DFT results

- wurtzite InSb (P63mc), -1% biaxial strain in the (0001) plane: DFT-LDA elastic strain energy 2.191 meV/atom, avg. in-plane stress (+ = tension) -1.024 GPa
- ScAlN2 (C2/m), -2% uniaxial strain along [001]: DFT (PBE) elastic strain energy 4.633 meV/atom, uniaxial stress σ (positive in tension) -7.537 GPa
- HfSiO4 (Cmmm, no. 65), -1% biaxial strain in the (001) plane: PET-OMAD-S (machine-learned potential) elastic strain energy 3.056 meV/atom, avg. in-plane stress (+ = tension) -4.889 GPa
- rock salt CsCl (Fm-3m, no. 225), +2% biaxial strain in the (001) plane: PET-OMAD-S (machine-learned potential) elastic strain energy 3.178 meV/atom, avg. in-plane stress (+ = tension) 0.574 GPa
- Zn2SeTe (P3m1), +2% biaxial strain in the (10-10) plane, other dimensions held: Stillinger-Weber (force field) elastic strain energy 10.46 meV/atom, avg. in-plane stress (+ = tension) 3.110 GPa
- Mg2AsI (R3m), +1.5% biaxial strain in the (0001) plane: PBE+D3(BJ) elastic strain energy 3.518 meV/atom, avg. in-plane stress (+ = tension) 1.193 GPa
- α-Ta2C (P-3m1), -1.5% biaxial strain in the (0001) plane, other dimensions held: PET-MAD-S 1.6 (machine-learned potential) elastic strain energy 10.99 meV/atom, avg. in-plane stress (+ = tension) -8.599 GPa
- SiGe3 (P3m1), +1.5% biaxial strain in the (0001) plane: DFT (r2SCAN) elastic strain energy 5.955 meV/atom, avg. in-plane stress (+ = tension) 2.801 GPa
- HfVNb2N4 (P2/m, no. 10), +1.6% biaxial strain in the (100) plane, other dimensions held: PET-OMAD-S (machine-learned potential) elastic strain energy 10.97 meV/atom, avg. in-plane stress (+ = tension) 10.32 GPa
- C, two-dimensional crystal, +0.75% uniaxial strain in its plane, at right angles to a shortest lattice vector: AIREBO (force field) elastic strain energy 1.316 meV/atom, in-plane uniaxial stress (+ tensile, − compressive) 2.279 N/m
- SnSSe (Cc), -1.6% uniaxial strain along [010]: DFT (r2SCAN) elastic strain energy 0.266 meV/atom, uniaxial stress σ (positive in tension) -0.121 GPa
- B2 AuZn (Pm-3m, no. 221), -3.6% biaxial strain in the (001) plane, other dimensions held: SevenNet-0 (machine-learned potential) elastic strain energy 31.92 meV/atom, avg. in-plane stress (+ = tension) -9.538 GPa
- TaNbO4 (P2_1/c, no. 14), -1.5% biaxial strain in the (010) plane, other dimensions held: MACE-MPA-0 (machine-learned potential) elastic strain energy 8.386 meV/atom, avg. in-plane stress (+ = tension) -7.429 GPa
- omega-phase Ti, -0.8% biaxial strain in the (11-20) plane: GFN1-xTB (tight binding) elastic strain energy 1.445 meV/atom, avg. in-plane stress (+ = tension) -1.945 GPa
- Al3As2PO12 (C2), +1.6% uniaxial strain along [001]: CHGNet 0.3.0 (machine-learned potential) elastic strain energy 0.540 meV/atom, uniaxial stress σ (positive in tension) 0.764 GPa
- In5P3As2 (R3m, no. 160), +0.5% uniaxial strain along [0001]: GFN1-xTB (tight binding) elastic strain energy 0.151 meV/atom, uniaxial stress σ (positive in tension) 0.362 GPa
- Cs2LiSbI6 (Fm-3m, no. 225), +1.5% biaxial strain in the (001) plane: SevenNet-0 (machine-learned potential) elastic strain energy 1.097 meV/atom, avg. in-plane stress (+ = tension) 0.252 GPa
- SiGeO4 (P2_1, no. 4), +1.5% biaxial strain in the (001) plane: DFT (PBE) elastic strain energy 0.712 meV/atom, avg. in-plane stress (+ = tension) 0.566 GPa
- Ca3Ag3P2As (P-6, no. 174), -3% uniaxial strain along [1-100]: PET-OMat-S (machine-learned potential) elastic strain energy 5.602 meV/atom, uniaxial stress σ (positive in tension) -2.956 GPa
- Co3Pt2Ni3 (Pm, no. 6), +4.5% uniaxial strain along [010]: EAM (force field) elastic strain energy 9.367 meV/atom, uniaxial stress σ (positive in tension) 5.106 GPa
- beta-Si3N4 (P63/m), +2.4% uniaxial strain along [1-100], other dimensions held: PET-OMat-S (machine-learned potential) elastic strain energy 7.384 meV/atom, uniaxial stress σ (positive in tension) 9.270 GPa
- InTl2GaSe4 (P2/m, no. 10), +1.5% biaxial strain in the (001) plane, other dimensions held: DFT (PBEsol) elastic strain energy 3.509 meV/atom, avg. in-plane stress (+ = tension) 1.597 GPa
- PbSnSeTe (P4/mmm, no. 123), +1% uniaxial strain along [110]: DFT (PBEsol) elastic strain energy 1.124 meV/atom, uniaxial stress σ (positive in tension) 1.248 GPa
- MgZnO2 (P4/mmm, no. 123), -3% uniaxial strain along [100]: rigid-ion Morse (force field) elastic strain energy 7.615 meV/atom, uniaxial stress σ (positive in tension) -8.936 GPa